Calculations on the (100) ordered Zr$_{0.5}$Ti$_{0.5}$Si surface (Pmn2$_1$) (7.5 Å film) with PET-OMat-S (machine-learned potential) yield a surface energy of 1.81 J/m².